DFT results

compound; space group; system; method; nearest-neighbor P-S distance (charge state +1) [Å]; magnitude of the P displacement from its lattice site for defect charge +1 [Å]; nearest-neighbor P-Zn distance (charge state 0) [Å]; magnitude of the P displacement from its lattice site for defect charge 0 [Å]
Zn4SeS3; P-43m; P on Se's site, an ordered alloy; HSE06; 2.22; 0.87; 2.33; 0.03